## clean TiN(100), reaction Y(MeCp)3 → C18H20Y* + H* (by C-H scission, on the surface's metal atoms; Y(MeCp)3 = tris(methylcyclopentadienyl)yttrium), 1.16 nm² cell, gas at 10 Pa
transition-state theory on r²SCAN+rVV10 results
remark: this method missed its lab check on sticking probabilities; assumes that the H is carried off
log10 of the site-normalized net reaction rate in s⁻¹ at 150 °C, with competing channels neglected: 1.0
log10 of the site-normalized net reaction rate in s⁻¹ at 250 °C, with competing channels neglected: 0.6
log10 of the site-normalized net reaction rate in s⁻¹ at 350 °C, with competing channels neglected: 0.4
log10 of the site-normalized net reaction rate in s⁻¹ at 450 °C, with competing channels neglected: 0.2

## amorphous HfO2 surface bearing 6.7 OH groups per nm², reaction [C8H17S]* + Hf(NMe2)4 → NMe2* + [C8H17S]Hf(NMe2)3 (Hf(NMe2)4 = tetrakis(dimethylamido)hafnium) at a full inhibitor layer of 1-octanethiol (bound by OctSH + OH* → C8H17S* + H2O; 4.2 per nm²), less one molecule per cell,, 1.19 nm² cell, gas at 10 Pa
transition-state theory on ωB97M-V//r²SCAN+rVV10 results
remark: not checked against measurements; from a constrained structure, not a true saddle; one patch of a glass that a learned potential made; the products lie above the transition state; the separated products may be too high; with estimated vibrations
log10 of the site-normalized net reaction rate in s⁻¹ at 150 °C, with competing channels neglected: -4.8
log10 of the site-normalized net reaction rate in s⁻¹ at 250 °C, with competing channels neglected: -4.6
log10 of the site-normalized net reaction rate in s⁻¹ at 350 °C, with competing channels neglected: -5.1

## Ru(0001), with a full layer of H in fcc hollows, reaction Hf(NEtMe)4 → C12H31HfN4* + H* (by C-H scission; Hf(NEtMe)4 = tetrakis(ethylmethylamido)hafnium), 1.01 nm² cell, gas at 10 Pa
transition-state theory on optB88-vdW//r²SCAN+rVV10 results
remark: r2SCAN+rVV10 missed its lab check on sticking probabilities; another reaction may be faster; assumes that the H is carried off; crowded by its periodic images
log10 of the site-normalized net reaction rate in s⁻¹ at 150 °C, with competing channels neglected: -1.0
log10 of the site-normalized net reaction rate in s⁻¹ at 250 °C, with competing channels neglected: -0.8
log10 of the site-normalized net reaction rate in s⁻¹ at 350 °C, with competing channels neglected: -1.2
log10 of the site-normalized net reaction rate in s⁻¹ at 450 °C, with competing channels neglected: -1.4

## bare W(110), reaction [C4H9S]* + SiH3(NiPr2) → NiPr2* + [C4H9S]SiH3 (SiH3(NiPr2) = (diisopropylamino)silane) at a full inhibitor layer of butanethiol (bound by BuSH → C4H9S* + ½ H2; 6.1 per nm²), 1.48 nm² cell, gas at 10 Pa
transition-state theory on r²SCAN+rVV10 results
remark: not checked against measurements; from a constrained structure, not a true saddle; the final products' energy is unknown; with estimated vibrations
log10 of the site-normalized net reaction rate in s⁻¹ at 150 °C, with competing channels neglected: -88.7
log10 of the site-normalized net reaction rate in s⁻¹ at 250 °C, with competing channels neglected: -72.0
log10 of the site-normalized net reaction rate in s⁻¹ at 350 °C, with competing channels neglected: -60.7

## methyl-functionalized amorphous SiO2 (model of SiOCH) with 2.8 Si-CH3/nm² and 1.4 OH/nm², reaction O-H* + Mn(iPr-amd)2 → O-Mn(iPr-amd)* + HiPr-amd (Mn(iPr-amd)2 = bis(N,N'-diisopropylacetamidinato)manganese) at a full inhibitor layer of (dimethylamino)trimethylsilane (bound by SiMe3(NMe2) + H* → SiC3H9* + C2H7N; 0.7 per nm²), 1.45 nm² cell, gas at 10 Pa
transition-state theory on optB88-vdW//r²SCAN+rVV10 results
remark: not checked against measurements; from a constrained structure, not a true saddle; one patch of a glass that a learned potential made; the product can fall back, so it assumes a further step that takes 1 s; the slab may have a lower form; with estimated vibrations
log10 of the site-normalized net reaction rate in s⁻¹ at 150 °C, with competing channels neglected: 3.9
log10 of the site-normalized net reaction rate in s⁻¹ at 250 °C, with competing channels neglected: 2.1
log10 of the site-normalized net reaction rate in s⁻¹ at 350 °C, with competing channels neglected: 1.5

## clean copper (111) surface, reaction C2H2N3* + H2O → triazole + OH* at a full inhibitor layer of 1,2,4-triazole (bound by triazole → C2H2N3* + ½ H2; 5.4 per nm²), 1.48 nm² cell, gas at 10 Pa
transition-state theory on r²SCAN+rVV10 results
remark: this method missed its lab check on layers' densities and losses; an upper limit; from a constrained structure, not a true saddle; includes a rearrangement of the surface; other bonds change too; the loss may only thin the layer; with estimated vibrations
log10 of the site-normalized net reaction rate in s⁻¹ at 150 °C, with competing channels neglected: -0.9
log10 of the site-normalized net reaction rate in s⁻¹ at 250 °C, with competing channels neglected: 0.4
log10 of the site-normalized net reaction rate in s⁻¹ at 350 °C, with competing channels neglected: 1.4
log10 of the site-normalized net reaction rate in s⁻¹ at 450 °C, with competing channels neglected: 2.0

## clean molybdenum (110) surface, reaction MoO2Cl2 → MoO2Cl* + Cl* at a full inhibitor layer of benzoic acid (bound by PhCOOH → C7H5O2* + ½ H2; 2.0 per nm²), less one molecule per cell,, 1.54 nm² cell, gas at 10 Pa
transition-state theory on r²SCAN+rVV10 results
remark: not checked against measurements; the product can fall back, so it assumes a further step that takes 1 s; with estimated vibrations
log10 of the site-normalized net reaction rate in s⁻¹ at 250 °C, with competing channels neglected: -0.2
log10 of the site-normalized net reaction rate in s⁻¹ at 400 °C, with competing channels neglected: -0.2
log10 of the site-normalized net reaction rate in s⁻¹ at 550 °C, with competing channels neglected: -0.1

## OH/4H-SiC(0001) (one OH on every first-layer Si), reaction O-H* + Ru(PhEt)(Et-chd) → O-Ru(PhEt)(Et-chd·H)* (Ru(PhEt)(Et-chd) = (1-ethyl-1,4-cyclohexadiene)(ethylbenzene)ruthenium), 0.98 nm² cell, gas at 10 Pa
transition-state theory on rev-vdW-DF2//r²SCAN+rVV10 results
remark: this method missed its lab check on sticking probabilities; a lower path may exist; crowded by its periodic images; on the hexagonally stacked one of this polytype's two terraces; the product can fall back, so it assumes a further step that takes 1 s
log10 of the site-normalized net reaction rate in s⁻¹ at 150 °C, with competing channels neglected: -23.6
log10 of the site-normalized net reaction rate in s⁻¹ at 250 °C, with competing channels neglected: -22.0
log10 of the site-normalized net reaction rate in s⁻¹ at 350 °C, with competing channels neglected: -20.9
log10 of the site-normalized net reaction rate in s⁻¹ at 450 °C, with competing channels neglected: -20.1

## amorphous MoO3 slab with a surface OH density of 4.1 per nm², modeling the native oxide on molybdenum, reaction C4H12NOSi* + H* → C4H13NOSi at a full inhibitor layer of bis(dimethylamino)dimethylsilane (bound by SiMe2(NMe2)2 + H* → SiC4H12N* + C2H7N; 2.0 per nm²), 1.46 nm² cell
transition-state theory on r²SCAN+rVV10 results
remark: this method missed its lab check on layers' densities and losses; one patch of a glass that a learned potential made
log10 of the site-normalized net reaction rate in s⁻¹ at 150 °C, with competing channels neglected: -5.4
log10 of the site-normalized net reaction rate in s⁻¹ at 250 °C, with competing channels neglected: -1.7
log10 of the site-normalized net reaction rate in s⁻¹ at 350 °C, with competing channels neglected: 0.7
log10 of the site-normalized net reaction rate in s⁻¹ at 450 °C, with competing channels neglected: 2.4

## Si(110), with one H on each top Si atom, reaction Si3H8 → SiH(SiH3)2* + H* (opening one of the surface's Si-Si bonds), 1.25 nm² cell, gas at 10 Pa
transition-state theory on HSE06-D3(BJ)//r²SCAN+rVV10 results
remark: r2SCAN+rVV10 missed its lab check on sticking probabilities; the product can fall back, so it assumes a further step that takes 1 s; with estimated vibrations
log10 of the site-normalized net reaction rate in s⁻¹ at 150 °C, with competing channels neglected: -24.0
log10 of the site-normalized net reaction rate in s⁻¹ at 250 °C, with competing channels neglected: -19.4
log10 of the site-normalized net reaction rate in s⁻¹ at 350 °C, with competing channels neglected: -16.9
log10 of the site-normalized net reaction rate in s⁻¹ at 450 °C, with competing channels neglected: -16.3

## amorphous WO3 with 4.1 OH per nm² (a model of tungsten's native oxide), reaction Ru(EtCp)(dmpd) → C14H19Ru* + H* (by C-H scission; Ru(EtCp)(dmpd) = (2,4-dimethylpentadienyl)(ethylcyclopentadienyl)ruthenium), 1.46 nm² cell, gas at 10 Pa
transition-state theory on rev-vdW-DF2//r²SCAN+rVV10 results
remark: this method missed its lab check on sticking probabilities; a by-product's leaving isn't counted; an upper limit; from a constrained structure, not a true saddle; its electronic state is in doubt; one patch of a glass that a learned potential made; the product can fall back, so it assumes a further step that takes 1 s; with estimated vibrations
log10 of the site-normalized net reaction rate in s⁻¹ at 150 °C, with competing channels neglected: -16.9
log10 of the site-normalized net reaction rate in s⁻¹ at 250 °C, with competing channels neglected: -16.4
log10 of the site-normalized net reaction rate in s⁻¹ at 350 °C, with competing channels neglected: -16.1
log10 of the site-normalized net reaction rate in s⁻¹ at 450 °C, with competing channels neglected: -15.9

## wurtzite CoO(0001) with 5.7 bridging OH per nm² (a model of native cobalt oxide), reaction O-H* + HfCp(NMe2)3 → O-Hf(C5H5)(NMe2)2* + HNMe2 (HfCp(NMe2)3 = (cyclopentadienyl)tris(dimethylamido)hafnium), 1.40 nm² cell, gas at 10 Pa
transition-state theory on optB88-vdW//r²SCAN+rVV10 results
remark: r2SCAN+rVV10 missed its lab check on sticking probabilities; an upper limit; includes a rearrangement of the surface; no saddle was found; this method nearly closes the oxide's gap
log10 of the site-normalized net reaction rate in s⁻¹ at 150 °C, with competing channels neglected: 4.1
log10 of the site-normalized net reaction rate in s⁻¹ at 250 °C, with competing channels neglected: 4.1
log10 of the site-normalized net reaction rate in s⁻¹ at 350 °C, with competing channels neglected: 4.0
log10 of the site-normalized net reaction rate in s⁻¹ at 450 °C, with competing channels neglected: 4.0